DFT results

An O vacancy holding one H (charge 0; as H on metal; the missing O was bonded to 1 In and 2 Zn; nearest metals Zn at 1.9 Å, In at 2.4 Å, Zn at 2.9 Å, Ga at 3.1 Å and Ga at 3.4 Å) in a-InGaZnO4 (low density, 5.24 g/cc) was studied in r2SCAN meta-GGA (remark: not checked against measurements; a learned potential made the glass; the structure isn't a minimum in HSE06; this form is never the stable one in HSE06), where its In, Ga and H hyperfine-induced ESR width (SD of the full spectrum about its centre) equals 49.7 mT, its root-mean-square width of the entire electron spin resonance spectrum arising from indium, gallium and hydrogen hyperfine interactions (neglecting the nucleus that broadens it most) equals 33.8 mT and its spin PR (fraction of the ~170-atom supercell) equals 0.043.